Computed values

| compound | case | theory | remark | core-level In 3d binding-energy shift (relative to its element's mean in the defect-free film) [eV] |
|---|---|---|---|---|
| a-InGaZnO4 (cooling rate 270 K/ps) | In atom (neighbours O at 2.07, 2.11, 2.11, 2.14 and 2.21 Å; nearest metal Ga at 3.08 Å), pristine structure from quench run 7 | r²SCAN ΔSCF | not checked against measurements; a learned potential made the glass | 0.12 |